DFT results

GaN(10-10), with one NH2 on each top Ga and one H on each top N, reaction N-H* + GaMe3 → N-GaMe2* + CH4 (first ligand exchange), 0.99 nm² cell
functional: r²SCAN+rVV10
Bader charge on the reacting Ga atom in the transition state: 1.45 e
Bader charge on the reacting C atom in the transition state: -0.46 e